{"formula": "Hf₂S₃", "sg": "R3̄", "xc": "r2SCAN meta-GGA", "field gradient Vzz (S) [×10²¹ V/m²]": -1.94, "field gradient's asymmetry (S)": 0.53, "quadrupole coupling size (S) [MHz]": 3.26, "highest NQR line (S) [MHz]": 1.70}
{"formula": "CdF₉K₃Mn₂", "sg": "P3̄m1", "xc": "r²SCAN+U", "field gradient Vzz (Cd) [×10²¹ V/m²]": -0.70, "field gradient's asymmetry (Cd)": 0.00, "field gradient Vzz (Mn) [×10²¹ V/m²]": 0.147, "field gradient's asymmetry (Mn)": 0.00, "quadrupole coupling size (Mn) [MHz]": 1.17, "highest NQR line (Mn) [MHz]": 0.352}
{"formula": "CoNi12Ge3", "sg": "P4/mmm", "xc": "r2SCAN meta-GGA", "field gradient Vzz (Co) [×10²¹ V/m²]": -5.40, "field gradient's asymmetry (Co)": 0.00, "quadrupole coupling size (Co) [MHz]": 54.8, "highest NQR line (Co) [MHz]": 11.8}
{"formula": "La5IrGe2", "sg": "Pbam", "xc": "r2SCAN meta-GGA", "field gradient Vzz (Ge) [×10²¹ V/m²]": -3.41, "field gradient's asymmetry (Ge)": 0.86, "quadrupole coupling size (Ge) [MHz]": 16.2, "highest NQR line (Ge) [MHz]": 2.52}
{"formula": "C₃H₁₀NI", "sg": "P2₁/m", "xc": "r²SCAN+rVV10", "field gradient Vzz (N) [×10²¹ V/m²]": -2.19, "field gradient's asymmetry (N)": 0.04, "quadrupole coupling size (N) [MHz]": 1.08, "highest NQR line (N) [MHz]": 0.823, "field gradient Vzz (I) [×10²¹ V/m²]": 8.46, "field gradient's asymmetry (I)": 0.12}
{"formula": "S₆Se₂V₅", "sg": "C2/m", "xc": "r2SCAN meta-GGA", "field gradient Vzz (Se) [×10²¹ V/m²]": 3.09, "field gradient's asymmetry (Se)": 0.41}
{"formula": "GaMnSe₄Tl₂", "sg": "I4̄", "xc": "r²SCAN+rVV10", "field gradient Vzz (Mn) [×10²¹ V/m²]": 4.20, "field gradient's asymmetry (Mn)": 0.02, "quadrupole coupling size (Mn) [MHz]": 33.5, "highest NQR line (Mn) [MHz]": 10.0, "field gradient Vzz (Ga) [×10²¹ V/m²]": 3.73, "field gradient's asymmetry (Ga)": 0.04}
{"formula": "F₈Hg₃Pb", "sg": "Pm3̄m", "xc": "r2SCAN meta-GGA", "field gradient Vzz (Pb) [×10²¹ V/m²]": 0.00, "field gradient Vzz (F) [×10²¹ V/m²]": -2.52, "field gradient's asymmetry (F)": 0.00}
{"formula": "ScNi2Ag", "sg": "P4/mmm", "xc": "r2SCAN meta-GGA", "field gradient Vzz (Sc) [×10²¹ V/m²]": -0.23, "field gradient's asymmetry (Sc)": 0.00, "quadrupole coupling size (Sc) [MHz]": 1.25, "highest NQR line (Sc) [MHz]": 0.268, "field gradient Vzz (Ni) [×10²¹ V/m²]": -3.61, "field gradient's asymmetry (Ni)": 0.57}
{"formula": "In2Ga5Al", "sg": "P-1", "xc": "r2SCAN meta-GGA", "field gradient Vzz (In) [×10²¹ V/m²]": -9.00, "field gradient's asymmetry (In)": 0.09, "quadrupole coupling size (In) [MHz]": 168, "highest NQR line (In) [MHz]": 28.0, "field gradient Vzz (Al) [×10²¹ V/m²]": -2.39, "field gradient's asymmetry (Al)": 0.13}
{"formula": "AuCsH₃N", "sg": "C2/c", "xc": "r2SCAN meta-GGA", "field gradient Vzz (Cs) [×10²¹ V/m²]": -4.79, "field gradient's asymmetry (Cs)": 0.78, "quadrupole coupling size (Cs) [MHz]": 0.397, "highest NQR line (Cs) [MHz]": 0.080, "field gradient Vzz (N) [×10²¹ V/m²]": -7.53, "field gradient's asymmetry (N)": 0.07}
{"formula": "Ga₃MnPt₄Y₂", "sg": "P4̄m2", "xc": "r2SCAN meta-GGA", "field gradient Vzz (Y) [×10²¹ V/m²]": 4.63, "field gradient's asymmetry (Y)": 0.30, "field gradient Vzz (Mn) [×10²¹ V/m²]": -1.83, "field gradient's asymmetry (Mn)": 0.00, "quadrupole coupling size (Mn) [MHz]": 14.6, "highest NQR line (Mn) [MHz]": 4.37}
{"formula": "O₆RaTa₂", "sg": "Pbam", "xc": "r2SCAN meta-GGA", "field gradient Vzz (Ra) [×10²¹ V/m²]": 28.5, "field gradient's asymmetry (Ra)": 0.14, "field gradient Vzz (Ta) [×10²¹ V/m²]": 16.9, "field gradient's asymmetry (Ta)": 0.49, "quadrupole coupling size (Ta) [MHz]": 1297, "highest NQR line (Ta) [MHz]": 271}
{"formula": "AgBr₂C₄O₂", "sg": "P2₁/c", "xc": "r²SCAN+rVV10", "field gradient Vzz (Ag) [×10²¹ V/m²]": -12.4, "field gradient's asymmetry (Ag)": 0.59}
{"formula": "Au₃Ca₂Ga₄Sb", "sg": "P4̄m2", "xc": "r2SCAN meta-GGA", "field gradient Vzz (Ca) [×10²¹ V/m²]": 1.80, "field gradient's asymmetry (Ca)": 0.29, "quadrupole coupling size (Ca) [MHz]": 1.77, "highest NQR line (Ca) [MHz]": 0.377, "field gradient Vzz (Sb) [×10²¹ V/m²]": -20.0, "field gradient's asymmetry (Sb)": 0.00}
{"formula": "Br₆KRb₂Tl", "sg": "P2₁/c", "xc": "r²SCAN+rVV10", "field gradient Vzz (Rb) [×10²¹ V/m²]": -1.77, "field gradient's asymmetry (Rb)": 0.37, "quadrupole coupling size (Rb) [MHz]": 5.71, "highest NQR line (Rb) [MHz]": 2.92, "field gradient Vzz (K) [×10²¹ V/m²]": 0.57, "field gradient's asymmetry (K)": 0.44}
{"formula": "Cu₂InLa₃", "sg": "P4/mmm", "xc": "r2SCAN meta-GGA", "field gradient Vzz (Cu) [×10²¹ V/m²]": 0.44, "field gradient's asymmetry (Cu)": 0.00, "quadrupole coupling size (Cu) [MHz]": 2.33, "highest NQR line (Cu) [MHz]": 1.17, "field gradient Vzz (In) [×10²¹ V/m²]": -10.2, "field gradient's asymmetry (In)": 0.00}
{"formula": "As₂Ba₆SSe", "sg": "P2₁/c", "xc": "r²SCAN+rVV10", "field gradient Vzz (As) [×10²¹ V/m²]": -5.18, "field gradient's asymmetry (As)": 0.95, "quadrupole coupling size (As) [MHz]": 39.0, "highest NQR line (As) [MHz]": 22.2, "field gradient Vzz (Se) [×10²¹ V/m²]": -2.85, "field gradient's asymmetry (Se)": 0.65}
{"formula": "Nb₄RhW₃", "sg": "Pmmm", "xc": "r2SCAN meta-GGA", "field gradient Vzz (Rh) [×10²¹ V/m²]": 7.31, "field gradient's asymmetry (Rh)": 0.49}
{"formula": "Br₅Tl₃Zn", "sg": "I4/mcm", "xc": "r²SCAN+rVV10", "field gradient Vzz (Zn) [×10²¹ V/m²]": -1.06, "field gradient's asymmetry (Zn)": 0.00, "quadrupole coupling size (Zn) [MHz]": 3.14, "highest NQR line (Zn) [MHz]": 0.941}
{"formula": "BaLaNO", "sg": "Pmc2₁", "xc": "r2SCAN meta-GGA", "field gradient Vzz (Ba) [×10²¹ V/m²]": -4.19, "field gradient's asymmetry (Ba)": 0.72, "quadrupole coupling size (Ba) [MHz]": 23.9, "highest NQR line (Ba) [MHz]": 12.9, "field gradient Vzz (La) [×10²¹ V/m²]": -7.97, "field gradient's asymmetry (La)": 0.99}
{"formula": "H₂O₁₂S₃Th", "sg": "P1̄", "xc": "r2SCAN meta-GGA", "field gradient Vzz (Th) [×10²¹ V/m²]": -11.8, "field gradient's asymmetry (Th)": 0.62, "quadrupole coupling size (Th) [MHz]": 885, "highest NQR line (Th) [MHz]": 249}
{"formula": "ScCo2SiC", "sg": "Cmcm", "xc": "r2SCAN meta-GGA", "field gradient Vzz (Sc) [×10²¹ V/m²]": 1.22, "field gradient's asymmetry (Sc)": 0.73, "quadrupole coupling size (Sc) [MHz]": 6.47, "highest NQR line (Sc) [MHz]": 1.31, "field gradient Vzz (Co) [×10²¹ V/m²]": 4.39, "field gradient's asymmetry (Co)": 0.27}
{"formula": "BrNNd₂O", "sg": "P3m1", "xc": "r2SCAN meta-GGA", "field gradient Vzz (O) [×10²¹ V/m²]": -0.65, "field gradient's asymmetry (O)": 0.00, "quadrupole coupling size (O) [MHz]": 0.402, "highest NQR line (O) [MHz]": 0.121, "field gradient Vzz (N) [×10²¹ V/m²]": -0.90, "field gradient's asymmetry (N)": 0.00}